Simulation summary

Q: What does DFT (r2SCAN) give for the boron-hydrogen pair (B_Ga–H_i) in zinc blende GaAs (charge +1, Cs symmetry, atom: the defect's B, with 4 As as neighbours) (remark: the structure may be metastable in r2SCAN)?
A: The Einstein frequency along the stiffest axis (all other atoms fixed) is 511 cm⁻¹, the second-highest vibrational wavenumber from the single-atom partial Hessian (all other atoms frozen) is 503 cm⁻¹ and the lowest principal Einstein frequency of the atom with the rest of the lattice held fixed is 477 cm⁻¹.

Task: estimate the DFT (r2SCAN) result for the oxygen-oxygen pair (O_N–O_N) in w-AlN (charge 0, C1 symmetry, atom: the defect's O with the longer distance to its nearest Al, with 3 Al as neighbours).
Answer: Einstein frequency along the stiffest axis (all other atoms fixed) 607 cm⁻¹, second-highest vibrational wavenumber from the single-atom partial Hessian (all other atoms frozen) 544 cm⁻¹ and lowest principal Einstein frequency of the atom with the rest of the lattice held fixed 365 cm⁻¹

Q: What does DFT (r2SCAN) give for the nitrogen-nitrogen pair (N_i–N_i) in wurtzite GaN (charge 0, C1 symmetry, atom: the other of the defect's two N, with 2 N and 1 Ga as neighbours)?
A: The Einstein frequency along the stiffest axis (all other atoms fixed) is 1167 cm⁻¹, the second-highest vibrational wavenumber from the single-atom partial Hessian (all other atoms frozen) is 986 cm⁻¹ and the lowest principal Einstein frequency of the atom with the rest of the lattice held fixed is 433 cm⁻¹.

Task: estimate the HSE06 at r2SCAN's lattice result for the fluorine-scandium pair (F_C–Sc_Si) in 4H-SiC (4H polytype, charge -1, C1 symmetry, atom: the defect's F, with 1 Si and 1 Sc as neighbours).
Answer: Einstein frequency along the stiffest axis (all other atoms fixed) 743 cm⁻¹